Computed values

When a free-standing (111) film of 6 cation layers cut from monoclinic (P21/c) ZrO2 (bare, doped with 1 Ge for Zr per 49 Å² cell, dopants in the second cation layer) is calculated with r2SCAN on r2SCAN+rVV10 geometries (remark: not checked against measurements), the reaction energy for Ge doping that consumes rutile GeO2 and yields monoclinic ZrO2 is 0.707 eV per Ge and the vacuum-level offset of the doped film minus that of the undoped film (dopant-side face relative to the opposite face) is 0.13 eV.

We ran rev-vdW-DF2//r2SCAN+rVV10 on H2O2 bound to hydroxylated bixbyite-phase In2O3(111), areal density of bridging OH 3.4/nm² (molecular adsorption, coverage 0.56 nm⁻²) (remark: not checked against measurements) and found that its adsorption energy (negative if bound) is -1.32 eV.

When the reaction H(g) + F* → HF(g) (abstraction by a radical) at a surface Si atom on otherwise H-covered 4H-SiC(11-20) (a neighbouring C bears H, 1.07 nm² cell) is calculated with RPBE//r2SCAN+rVV10 (remark: r2SCAN+rVV10 missed its lab check on barriers; a barrierless path may exist; a lower path may exist), the Ea (relative to the adsorbed state) is 1.26 eV, the ETS − E(separated reactants) is 1.33 eV, the reverse reaction barrier relative to the adsorbed product state is 1.14 eV and the overall activation energy, largest rise from any state to a later one, with desorption included is 1.33 eV.

We ran r2SCAN+rVV10//rev-vdW-DF2 on the reaction Co(acac)3* → Co(CH3C(O)CC(CH3)O)(acac)2* + H* on Co/Si-terminated CoSi2(110) (acac: acetylacetonate) (remark: this method puts whole depositions too far uphill) and found that its surface reaction energy ΔE, each adsorbate in its own cell is -1.36 eV.

We ran optB88-vdW//rev-vdW-DF2 on the reaction CH3OH* → CH2OH* + H* on Ru(10-15) precovered with 8.9 O per nm² (1.35 nm² cell) (remark: the same calculation in rev-vdW-DF2 missed its lab check on clean surfaces' barriers; the layer rearranges into a higher form than its reference, and a lower one may exist; the search may have missed a lower arrangement of the layer) and found that its activation energy from the adsorbed reactant is 1.00 eV, its activation barrier for the back reaction starting from separately adsorbed products is 0.37 eV and its transition-state energy relative to that on the clean surface, both referenced to the gas phase is 0.34 eV.

When the fluorine-carbon pair (F_O–C_O) in alpha-aluminum(III) oxide (charge -3, C1 symmetry, local vibrational mode: the highest of 2) is calculated with r2SCAN (remark: its lab check passed, but had no case like this), the harmonic isotopic shift Δν relative to ¹²C on ¹³C labeling of the defect's C atom is -31.3 1/cm.

We ran ωB97M-V//r2SCAN+rVV10 on the reaction Ga* + F* + Zn(C2H5)2(g) → Ga(C2H5)* + ZnF(C2H5)(g) at a top Ga atom (originally bonded to 5 F) on a-GaF3 (1.39 nm² slab cell) (remark: not checked against measurements; one site of one small amorphous model) and found that its reaction energy of the ligand's uptake is -0.99 eV.

We ran optB88-vdW//rev-vdW-DF2 on the splitting of adsorbed SiF2N(CH3)2 into adsorbed SiFN(CH3)2 and one fluorine adatom on the silicon-terminated (210) face of HfSi (axis lengths b < c < a) (remark: not checked against measurements) and found that its surface reaction energy ΔE, each adsorbate in its own cell is -0.19 eV.

We ran PBEsol on HSE06 geometries on La on Hf's site next to interstitial H in HfSiO4 (I41/amd) (charge +1, spin 1/2, about C1 symmetry, nucleus: O with 1 Si at 1.66 Å and 2 Hf at 2.19 to 2.30 Å, 2.24 Å from the atom with the most spin) (remark: the defect's images may have set the spin's place; the sign means little, as η is near 1) and found that its eQV_zz/h at the ¹⁷O nucleus is 3.60 MHz.

We ran TASK on r2SCAN geometries on Ga-doped ZnSe (F-43m, 3.4×10²⁰ cm⁻³, 1.56% of Zn sites substituted) (neutral dopants in a periodic supercell, undoped r2SCAN lattice parameters, without SOC) (remark: not checked against measurements) and found that its calculated bandgap of the undoped material is 2.810 eV.

We ran r2SCAN on the fluorine-calcium pair (F_O–Ca_Hf) in baddeleyite-type hafnium(IV) oxide (charge -1, on the O site with 3 Hf at 2.04 to 2.14 Å, atom: Hf with 6 O at 2.03 to 2.22 Å and 1 F at 2.09 Å, 2.1 Å from the defect) and found that its Hf Bader charge q (ground state) is 2.65 e and its change in Hf Bader charge relative to the perfect crystal is 0.00 e.

When the titanium-lithium pair (Ti_Al–Li_Al) in wurtzite aluminium nitride (charge -2, spin 1/2, about Cs symmetry, nucleus: N with 3 Al at 1.85 to 1.89 Å and 1 Ti at 2.03 Å, 2.03 Å from the atom with the most spin, mean of 2 alike) is calculated with r2SCAN on HSE06 geometries (remark: in a test radical the isotropic part was over 25% off the all-electron value), the isotropic part of the nitrogen-14 hyperfine tensor is -1.00 MHz and the nitrogen-14 anisotropic hyperfine parameter (A∥ − a)/2 is 1.05 MHz.